{"compound": "Si₄₀O₇₀ model of amorphous SiOₓ with x = 1.75", "system": "reaction Si-Si + HBr → Si-Br + H-Si of one molecule with one Si-Si bond, at one 2.32 Å Si–Si bond selected for a low-lying TS, attacked centre linked to 3 O and 1 Si, leaving centre to 3 O and 1 Si with its back bonds at 104°, 114° and 115° to that bond", "method": "r2SCAN on r2SCAN+rVV10 geometries", "remark": "barely checked against measurements; the glass is a bond-switching model; other bonds change too; probably about 0.2 eV too low, to judge by coupled cluster on molecules", "energy of the activated complex relative to the free gas and the bare glass [eV]": 1.10, "energy barrier relative to the most stable pre-reaction complex at the bond [eV]": 1.20}
{"compound": "α-quartz SiO2(0001) with 9.7 geminal silanols per nm²", "system": "etch step (*O)2SiF2 + HF(g) + H2O(g) → (*O)SiF3 + *OH + H2O(g) (HF breaking the Si-O back bond, with H2O as the proton's relay), 1.44 nm² cell", "method": "ωB97M-V//r2SCAN+rVV10", "remark": "r2SCAN+rVV10 missed its lab check on barriers; a higher saddle may lie on the way; a lower path may exist; the saddle covers only a later part of the step", "ΔETS (relative to the separated reactants) [eV]": 0.01}
{"compound": "glassy SrTiO₃", "system": "reaction Sr-O + NH3 → Sr-NH2 + H-O of one molecule with one Sr-O bond, single typical site, bond length 2.5 Å, first shell of target Sr: 8 O, of leaving O: 1 Ti and 3 Sr, angles to the bond at O: 94°, 106°, 114°", "method": "r2SCAN+rVV10", "remark": "barely checked against measurements; a learned potential made the glass; other bonds change too; probably about 0.2 eV too low, to judge by coupled cluster on molecules; the search is unsure in glasses with a metal", "energy of the activated complex relative to the free gas and the bare glass [eV]": 1.50, "energy barrier relative to the most stable pre-reaction complex at the bond [eV]": 0.79}
{"compound": "amorphous ZnSnO3", "system": "reaction Zn-O + H2O → Zn-OH + H-O of one molecule with one Zn-O bond, mean over 3 typical bonds", "method": "r2SCAN+rVV10", "remark": "barely checked against measurements; a learned potential made the glass; probably about 0.2 eV too low, to judge by coupled cluster on molecules; the search is unsure in glasses with a metal; a higher saddle may lie on the way; at some sites the energy may include a settling of the glass; at some sites the H passes by way of another atom", "energy of the activated complex relative to the free gas and the bare glass [eV]": 1.26}